crystal, symmetry, case, functional, remark, result, experiment
tetragonal Hg₂ZrSb, I-4m2, -, r2SCAN, -, second-order elastic constant C13 66.72 GPa; second-order elastic constant C33 135.8 GPa; second-order elastic constant C44 17.80 GPa; isotropic Poisson ratio (VRH) 0.366; longitudinal wave velocity of the polycrystalline aggregate 3.337 km/s; S-wave velocity of the polycrystalline material 1.534 km/s, -
trigonal Al₄GaBP₆, P3m1, -, r2SCAN, -, second-order elastic constant C13 48.48 GPa; second-order elastic constant C33 209.8 GPa; second-order elastic constant C44 50.69 GPa; isotropic Poisson ratio (VRH) 0.257; empirical Vickers hardness estimate 8.375 GPa; longitudinal wave velocity of the polycrystalline aggregate 7.888 km/s, -
tetragonal Al₂AgLiSe₄, I-4, -, r2SCAN, -, second-order elastic constant C13 41.87 GPa; second-order elastic constant C33 61.74 GPa; second-order elastic constant C44 27.34 GPa; isotropic Poisson ratio (VRH) 0.324; longitudinal wave velocity of the polycrystalline aggregate 4.199 km/s; S-wave velocity of the polycrystalline material 2.143 km/s, -
tetragonal Pt₉MnTa₂, P4/mmm, in the Zr₂MnPt₉ lattice, PBEsol, -, second-order elastic constant C13 180.9 GPa; second-order elastic constant C33 343.4 GPa; second-order elastic constant C44 128.4 GPa; largest atomic spin magnetic moment 4.175 μB; isotropic Poisson ratio (VRH) 0.300; longitudinal wave velocity of the polycrystalline aggregate 4.468 km/s, -
tetragonal Ni₃Pt₂Fe₃Mn₂, P4/mmm, -, r2SCAN, doubtful, second-order elastic constant C13 150.9 GPa; second-order elastic constant C33 257.1 GPa; second-order elastic constant C44 95.36 GPa; largest atomic spin magnetic moment 3.920 μB; isotropic Poisson ratio (VRH) 0.312; longitudinal wave velocity of the polycrystalline aggregate 5.008 km/s, -
tetragonal Lu₂Ba₂O₅, P4/mmm, -, r2SCAN, -, second-order elastic constant C13 61.34 GPa; second-order elastic constant C33 135.3 GPa; second-order elastic constant C44 41.86 GPa; isotropic Poisson ratio (VRH) 0.363, -
tetragonal MnNaAs, P4/nmm, under an applied pressure of 4.5 GPa, HSE06, doubtful: it relaxed to a cell whose proportions differ from the given one's by over 8%, second-order elastic constant C13 36.18 GPa; second-order elastic constant C33 98.55 GPa; second-order elastic constant C44 19.20 GPa; largest atomic spin magnetic moment 4.503 μB; isotropic Poisson ratio (VRH) 0.294; longitudinal wave velocity of the polycrystalline aggregate 4.564 km/s, "MnNaAs (PbFCl type, P4/nmm) at ambient pressure: ordered moment 4.01 μB (for Mn, extrapolated to 0 K)"
MgFe2B2, I4/mmm, -, PBEsol, not the ground state, second-order elastic constant C13 130.1 GPa; second-order elastic constant C33 367.3 GPa; second-order elastic constant C44 116.0 GPa; largest atomic spin magnetic moment 1.227 μB; isotropic Poisson ratio (VRH) 0.313, -